First-principles data

## Mn2TiSi (space group P4/mmm, #123)
r2SCAN results
magnetic moment: 0.79 μB per atom

## YbVO3 (space group P-1, #2)
r2SCAN+U results
magnetic moment: 0.20 μB per atom

## ScCo2B4 (space group Immm, #71)
r2SCAN results
magnetic moment: 0.00 μB per atom

## CsMgTiBr6 (space group C2, #5)
r2SCAN+U+rVV10 results
magnetic moment: 0.11 μB per atom

## Ti2W3 (space group R-3m)
r2SCAN results
magnetic moment: 0.10 μB per atom

## Cr2Ni6Ru (space group C2/m, #12)
r2SCAN results
magnetic moment: 0.00 μB per atom

## Cs2PbCrBr6 (space group I4/mmm)
r2SCAN+U+rVV10 results
magnetic moment: 0.00 μB per atom

## VAt3 (space group P63/mcm)
r2SCAN+rVV10 results
magnetic moment: 0.50 μB per atom

## Sr3SnN (space group P63/mmc, #194)
r2SCAN+rVV10 results
magnetic moment: 0.12 μB per atom

## CsInNpCl6 (space group P312)
r2SCAN+U results
magnetic moment: 0.33 μB per atom

## Hf2Cr3Mn (space group C2/m, #12)
r2SCAN results
magnetic moment: 0.01 μB per atom

## Li2SrCoO4 (space group I-42m, #121)
r2SCAN+U results
magnetic moment: 0.62 μB per atom

## V5Ru6As (space group Immm, #71)
r2SCAN results
magnetic moment: 0.00 μB per atom

## MnIn4SnSe8 (space group R3m)
r2SCAN+rVV10 results
magnetic moment: 0.35 μB per atom

## RbHgRu2O8 (space group C2/m, #12)
r2SCAN results
magnetic moment: 0.00 μB per atom

## Nb2VW (space group P4/mmm, #123)
r2SCAN results
magnetic moment: 0.00 μB per atom